Within a calculation of effective masses (r2SCAN on HSE06's structure, without spin-orbit coupling), Na2CdZnP2 (space group P21/m) is found to have a m$_h$* along the lightest direction of 0.25 m0, a maximum eigenvalue of the hole effective-mass tensor of 1.68 m0, a splitting between the top two valence bands at the VBM of 0.10 eV, a minimum energy separation to the next conduction band for states near the CBM of 0.22 eV, a minimum VB1–VB2 splitting over states near the VBM of 0.01 eV and an average effective mass of the heavier carrier (r2SCAN) of 0.55 m0.

Within a calculation of effective masses (r2SCAN on HSE06's structure, without spin-orbit coupling), CdGeO$_3$ (space group #15) is found to have a m$_h$* along the lightest direction of 1.91 m0, a maximum eigenvalue of the hole effective-mass tensor of 5.55 m0, a splitting between the top two valence bands at the VBM of 0.24 eV, a minimum energy separation to the next conduction band for states near the CBM of 3.22 eV, a minimum VB1–VB2 splitting over states near the VBM of 0.00 eV and an energy separation between the CBM and the opposite-spin conduction band edge of 0.00 eV.

NaTiON (space group #59) (gap: HSE06, wavelength: 589, thickness: 500) was studied in r2SCAN with independent particles and HSE06's gap, where its IPA optical dielectric constant equals 5.81.

CaAu$_5$ (space group #191) was studied in r²SCAN, where its net magnetization equals 0.00 Bohr magnetons per atom.

Within HSE06, AgInSiTe4 (space group Pc) is found to have a calculated electronic band gap of 1.75 eV.

Within r2SCAN+rVV10, LaGeI (space group P-3m1) is found to have a volume per atom of 32.4 Å3/atom.

Within a fit to the RPA's screening (on r2SCAN's bands), tetragonal Na$_3$PS$_4$ (space group #114) is found to have a screening wave vector of 1.22 Å⁻¹.

Sr$_3$P$_2$ (space group #164) was studied in r²SCAN, where its calculated electronic band gap equals 1.56 eV.